Calculated properties

When thermally driven ALD of TiSi2 on the silicon-terminated (021) plane of its C49 polymorph (cell edges b > c > a), dosing Ti(C6H6)2 and then SiH3CH3 (doses: 10 Pa for 2 s then 100 Pa for 10 s, with 5 s purges) is calculated with a mean-field microkinetic model on rev-vdW-DF2 (worse than guessing on published processes) (remark: this model missed its lab check; growth from the precursor alone may be false; the model has no sink for the precursor's carbon, so any that stays limits growth; no growth of TiSi2, with solid C favoured; that may be false, as this functional puts deposition too far uphill; the lack of growth may be false, as a ligand can't leave in the model), the net per-cycle Si growth at 100 °C is 0.00 atoms/nm², the net per-cycle Ti growth at 100 °C is 0.00 atoms/nm², the net per-cycle Si growth at 200 °C is 0.00 atoms/nm², the net per-cycle Ti growth at 200 °C is 0.00 atoms/nm², the net per-cycle Si growth at 300 °C is 0.00 atoms/nm² and the net per-cycle Ti growth at 300 °C is 0.00 atoms/nm².

When thermal ALD of TiSi on Si-terminated TiSi(210) (axes b < c < a) from TiBr4, then SiH3N(CH3)2 (doses: 10 Pa for 2 s then 100 Pa for 10 s, with 5 s purges) is calculated with a mean-field microkinetic model on optB88-vdW//rev-vdW-DF2 (worse than guessing on published processes) (remark: this model missed its lab check; some by-products' volatility is assumed; saturation is unsure, as dense layers rebuild the surface; no growth of TiSi; that may be false, as this functional puts deposition too far uphill), the net per-cycle Si growth at 100 °C is 0.00 atoms/nm², the net per-cycle Ti growth at 100 °C is 0.00 atoms/nm², the net per-cycle Si growth at 200 °C is 0.00 atoms/nm² and the net per-cycle Ti growth at 200 °C is 0.00 atoms/nm².

When thermal ALD of ZrSi2 on Si-terminated ZrSi2(021) (axes c < a < b) from Zr(N(CH3)2)3Cp, then SiH2Cl2 (doses: 10 Pa for 2 s then 100 Pa for 10 s, with 5 s purges) is calculated with a mean-field microkinetic model on rev-vdW-DF2 (worse than guessing on published processes) (remark: this model missed its lab check; the model has no sink for the precursor's carbon, so any that stays limits growth; some by-products' volatility is assumed; no growth of ZrSi2, with solid Si3N4 favoured; that may be false, as this functional puts deposition too far uphill), the net per-cycle Si growth at 100 °C is 0.00 atoms/nm² and the net per-cycle Zr growth at 100 °C is 0.00 atoms/nm².

We ran a mean-field microkinetic model on rev-vdW-DF2 (worse than guessing on published processes) on thermal ALD of Ti5Si3 on Si/Ti-terminated Ti5Si3(0001) from TiCl4, then SiH3N(CH3)2 (doses: 10 Pa for 2 s then 100 Pa for 10 s, with 5 s purges) (remark: this model missed its lab check; some by-products' volatility is assumed; no growth of Ti5Si3; that may be false, as this functional puts deposition too far uphill; not yet steady) and found that its net per-cycle Si growth at 200 °C is 0.00 atoms/nm² and its net per-cycle Ti growth at 200 °C is 0.00 atoms/nm².

We ran a mean-field microkinetic model on rev-vdW-DF2 (worse than guessing on published processes) on two-step thermal ALD of MoSi2 (Mo(N(CH3)2)4 pulse, then SiH2I2 pulse) on Si-terminated t-MoSi2(112) (doses: 10 Pa for 2 s then 100 Pa for 10 s, with 5 s purges) (remark: this model missed its lab check; growth from the precursor alone may be false; the model has no sink for the precursor's carbon, so any that stays limits growth; unlimited, CVD-like growth from an endless supply of gas, off the film's composition, with solid MoC favoured) and found that its net per-cycle Si growth at 300 °C is 0.038 atoms/nm².